Calculated properties

We ran r2SCAN+rVV10 on C10H7ClN2 [P21/c] and found that its V/N is 10.8 Å^3/atom.
We ran r2SCAN on ZrRh2Al5 [I4/mmm] and found that its unscreened free-carrier plasma energy ħω_p is 3.53 eV, its lowest of the three principal unscreened plasma energies is 2.55 eV, its ħω of the lowest plasmon is 17.75 eV, its percentage of solar radiation absorbed by an opaque slab is 47 %, its visible light transmission (VLT) through a 10 nm film is 23 % and its spectral width of the indefinite-permittivity range is 0.00 eV.